Simulation summary

hexagonal Sc$_2$Ni$_3$Si(10$\bar{1}$2) slab (space group P6$_3$/mmc), outermost layer Sc, subsurface 2 Ni, Sc and Ni
functional: r²SCAN
specific surface energy: 1.9 J m⁻²